Simulation summary

compound; space group; method; result
RbWOBr4; C2/m, monoclinic; r2SCAN+U+rVV10; mean atomic volume 27.4 Å³ per atom
LiTlCaF6 (lithium thallium calcium fluoride); P4_2nm, tetragonal; r2SCAN; E(VB) − E(VB−1) 0.00 eV
TaP3; Imm2; r2SCAN; "average Ta Bader charge 1.57 e; average P Bader charge -0.52 e"
V5Ru6Ge (vanadium ruthenium germanide); P2/m, monoclinic; r2SCAN; "relative change in magnetic moment per unit volumetric strain, (dM/M)/(dV/V) 2.56; incompressibility K 259 GPa"
CdAlBr4 (cadmium aluminum bromide); P-1, triclinic; r2SCAN+rVV10 shifted to the HSE06 gap; "static refractive index n(0) 1.94; optical dielectric constant 3.75; optical constant n at 589 nm 2.01; birefringence Δn at long wavelengths 0.109; optical anisotropy Δn (589 nm) 0.160; Abbe's number 17"
CsCrH3 (cesium chromium hydride); P6_3/mmc, hexagonal; r2SCAN; "magnitude of the Cr quadrupole coupling constant 18.9 MHz; highest ν_NQR(Cr) 9.45 MHz; electric field gradient Vzz at H -0.36 ×10²¹ V/m²; H quadrupolar asymmetry parameter ηQ 0.04; magnitude of the H quadrupole coupling constant 0.025 MHz; highest ν_NQR(H) 0.019 MHz"
SrPtAs2 (strontium platinum arsenide); Cmcm, orthorhombic; r2SCAN; DOS(EF) 0.29 per eV per atom
Ra2N2I; C2/c, monoclinic; r2SCAN+rVV10; "electric field gradient Vzz at Ra -7.51 ×10²¹ V/m²; Ra quadrupolar asymmetry parameter ηQ 0.76; electric field gradient Vzz at N -5.00 ×10²¹ V/m²; N quadrupolar asymmetry parameter ηQ 0.38; magnitude of the N quadrupole coupling constant 2.47 MHz; highest ν_NQR(N) 2.09 MHz"